crystal & space group & theory & result \\
\hline
SrSn3 & R-3m & DFT (r2SCAN) & real relative permittivity (n² − k²) at 633 nm -14; imaginary permittivity ε″ at 633 nm 26 \\
La3CoSn7 & Amm2 & DFT (r2SCAN) & absorption cross section per particle volume (C_abs/V) for a small sphere immersed in water, 400 to 700 nm 14 μm²/μm³; absorption cross section per particle volume (C_abs/V) for a small sphere immersed in water, 700 to 1350 nm 4.7 μm²/μm³ \\
Li2CaSnS4 & I-42m & DFT (r2SCAN) & calculated Eg 2.96 eV \\
BaCuIn2 & Cmcm & DFT (r2SCAN) & reflectance at a wavelength of 450 nm 50 %; reflectance at a wavelength of 550 nm 49 %; reflectance at a wavelength of 633 nm 52 %; reflectance at a wavelength of 650 nm 53 % \\
Mg2AgZn & Pmmm & DFT (r2SCAN) & perceptual lightness L* 94; redness (a*) 2; CIELAB b* -1; C* 2 \\
Sc5TiAu6 & Immm & DFT (r2SCAN) & DOS at the Fermi level (SOC included) 0.69 per eV per atom \\
AsOCl & P21/c & r2SCAN+rVV10 & electron effective mass along c 0.17 m_e; effective electron mass along a* 2.1 m_e; electron effective mass along the b axis 2.7 m_e \\
C12H13NO8 & P-1 & r2SCAN+rVV10 & electron density-of-states effective mass 7.6 m_e; effective density of states for electrons at room temperature 5.2e+20 cm^-3; energy offset of the second conduction band from the first 0.01 eV; mdh* 15 m_e; hole effective density of states (Nv) at room temperature 1.5e+21 cm^-3; valence-band separation Ev1 − Ev2 0.07 eV \\
Ti4Ta2Si3C3 & C2/c & DFT (r2SCAN) & mean atomic volume 13.1 Å³/atom \\
Fr2Ag2TiSe4 & C222 & r2SCAN+rVV10 & electron density-of-states effective mass 0.91 m_e; effective density of states for electrons at room temperature 2.2e+19 cm^-3; energy offset of the second conduction band from the first 0.32 eV; hole effective mass 0.85 m_e; mdh* 2.1 m_e; hole effective density of states (Nv) at room temperature 7.9e+19 cm^-3 \\
BaMnGa2Ge & P4/mmm & DFT (r2SCAN) & second-order elastic constant C11 156 GPa; second-order elastic constant C12 5.6 GPa; second-order elastic constant C13 0.5 GPa; second-order elastic constant C33 154 GPa; second-order elastic constant C44 22.2 GPa; second-order elastic constant C66 26.5 GPa \\
ZrTi2Rh2In3 & Amm2 & DFT (r2SCAN) & mean atoms-in-molecules (AIM) basin volume for Zr 14.2 Å3; mean atoms-in-molecules (AIM) basin volume for Ti 11.2 Å3; mean atoms-in-molecules (AIM) basin volume for Rh 21.8 Å3; mean atoms-in-molecules (AIM) basin volume for In 22.5 Å3 \\